{"formula": "W2Fe3P", "sg": "P63/mmc", "xc": "SevenNet-0 (machine-learned potential)", "shear modulus (Hill average) [GPa]": 70.83, "Young's modulus (Hill average) [GPa]": 191.9, "elastic constant C11 [GPa]": 336.4, "elastic constant C12 [GPa]": 189.8, "elastic constant C13 [GPa]": 132.7, "elastic constant C33 [GPa]": 400.3}
{"formula": "La2CoAg", "sg": "P21/m", "case": "(0 1 0)-oriented surface, 4.5 Å thin film", "xc": "r²SCAN", "work function [eV]": 2.61}
{"formula": "NbSn2S4Se2", "sg": "C2/m", "case": "freestanding sheet, thickness of 2 layers", "xc": "HSE06+D3(BJ)", "calculated band gap [eV]": 0.00}
{"formula": "SnSi11", "sg": "C222", "case": "neutral Li at an interstitial site, 48-atom simulation cell, Si-rich chemical potentials", "xc": "PBEsol", "remark": "doubtful", "formation energy [eV]": -0.13}